La-Y-In compound La3Y2In (space group P-1) | r2SCAN | C44 12.5 GPa | C55 21.0 GPa | C66 22.7 GPa | C14 1.7 GPa | C15 -2.1 GPa | C16 -0.2 GPa
RbSr2PuO5 (space group Immm) | r2SCAN+U | absolute local spin moment on Pu including SOC 2.57 μ_B
Rb3Sc2CrS6 (space group C2/m) | r2SCAN | atomic volume 23.4 Å³ per atom
Cu-Al compound CuAl (space group P21/m) | r2SCAN | C_abs/V of a small sphere in water (400–700 nm) 9.0 μm²/μm³ | C_abs/V of a small sphere in water (700–1350 nm) 4.0 μm²/μm³
Co2PdPt6 (space group C2/m) | r2SCAN | atomic volume 14.5 Å³ per atom
strontium copper nitride SrCuN (space group C2/c) | r2SCAN | conduction-band density-of-states effective mass 0.27 m_e | conduction-band effective DOS at 300 K 3.6e+18 per cm³ | CB1–CB2 separation 0.31 eV | hole effective mass mp* 2.3 m_e | effective hole mass for density of states calculations 3.2 m_e | Nv at 300 K 1.4e+20 per cm³
potassium sodium bismuth antimonide K4Na2BiSb (space group P-6m2) | r2SCAN+rVV10 | electron mass m* in the basal (ab) plane 0.13 m_e | electron effective mass me* along the c direction 0.17 m_e
Cu-Ag-Ga compound CuAgGa (space group P4/nmm) | r2SCAN | optical reflectivity R at 450 nm 64 % | optical reflectivity R at 550 nm 68 % | optical reflectivity R at 633 nm 68 % | optical reflectivity R at 650 nm 69 %
thulium protactinium selenide TmPaSe4 (space group C2/m) | HSE06 (remark: 4f levels left out) | calculated Eg 1.92 eV
AgInSeS (space group Cc) | r2SCAN+rVV10 | conduction-band effective mass 0.11 m_e
Fe3NiB2 (space group Fmm2) | r2SCAN | modulus of elasticity in shear 143 GPa | modulus of elasticity in tension 359 GPa | lateral contraction ratio ν 0.26 | density ρ 7.62 g cm⁻³ | incompressibility K 248 GPa | A^U 0.07
Ag-Zn-Al compound AgZn5Al6 (space group Cmmm) | r2SCAN (remark: metallic, and in good metals electrons carry most of the heat) | K/μ 3.18 | longitudinal speed of sound 4.91 km s⁻¹ | shear-wave speed cs 2.31 km s⁻¹ | mean acoustic wave velocity 2.60 km s⁻¹ | Debye temp. 310 K | minimum lattice thermal conductivity 0.85 W/m·K
thallium indium selenide Tl2InSe3 (space group C2/c) | r2SCAN+rVV10 | 6s orbital population per Tl atom (occupied states) 1.7 | band center ε_6s − EF of occupied Tl states -4.76 eV | 6p orbital population per Tl atom (occupied states) 1.2 | 5s orbital population per In atom (occupied states) 1.0 | band center ε_5s − EF of occupied In states -5.88 eV | 5p orbital population per In atom (occupied states) 1.6
La3IrC4 (space group C2/m) | r2SCAN | atomic volume 18.0 Å³ per atom
Nb2Co3Ni3 (space group Pmmm) | r2SCAN | formation energy -0.12 eV per atom
Ba-Ag compound Ba5Ag3 (space group P4/ncc) | r2SCAN | calculated Eg 0.00 eV
lead zirconium oxide PbZrO3 (space group P21/c) | r2SCAN | conduction-band density-of-states effective mass 2.3 m_e | conduction-band effective DOS at 300 K 8.7e+19 per cm³ | CB1–CB2 separation 0.14 eV | hole effective mass mp* 3.1 m_e | effective hole mass for density of states calculations 7.6 m_e | Nv at 300 K 5.3e+20 per cm³
ScMgZr2 (space group P4mm) | r2SCAN | 3d orbital population per Sc atom (occupied states) 1.9 | band center ε_3d − EF of occupied Sc states -0.87 eV | 4d orbital population per Zr atom (occupied states) 3.2 | band center ε_4d − EF of occupied Zr states -1.28 eV
lithium barium plutonium oxide LiBaPuO5 (space group C2/c) | r2SCAN+U | Vzz(Li) 0.074 ×10²¹ V/m² | asymmetry parameter η of the Li EFG tensor 0.77 | magnitude of the Li quadrupole coupling constant 0.071 MHz | highest ν_NQR(Li) 0.039 MHz | Vzz(Ba) 20.6 ×10²¹ V/m² | asymmetry parameter η of the Ba EFG tensor 0.18
AuSH (space group Aem2) | r2SCAN+rVV10 | magnitude of the S quadrupole coupling constant 14.9 MHz | highest ν_NQR(S) 8.32 MHz
YCuSnTe2Se (space group Cmcm) | r2SCAN with spin–orbit coupling | valence-band spin splitting 0.00 meV | spin-splitting coefficient αVB 0.00 eV Å | SOC-induced conduction-band spin splitting 0.00 meV | coefficient α of the linear-in-k spin splitting in the conduction band 0.00 eV Å
1T-ZrS2 | r2SCAN+rVV10 | K/μ 1.48 | longitudinal speed of sound 4.37 km s⁻¹ | shear-wave speed cs 2.61 km s⁻¹ | mean acoustic wave velocity 2.88 km s⁻¹ | Debye temp. 303 K | minimum lattice thermal conductivity 0.66 W/m·K
Sc-Zr-Co-Al compound ScZrCo2Al (space group Imm2) | r2SCAN | ρλ along the worst axis 40.1 ×10⁻¹⁶ Ω m²
C16H22CdN4O8 (space group P-1) | r2SCAN+rVV10 | 2p orbital population per N atom (occupied states) 3.4 | mean energy of the filled nitrogen 2p states measured from the valence band edge -4.10 eV | 1s orbital population per H atom (occupied states) 0.6 | mean energy of the filled hydrogen 1s states measured from the valence band edge -5.94 eV | 4d orbital population per Cd atom (occupied states) 10 | mean energy of the filled cadmium 4d states measured from the valence band edge -6.02 eV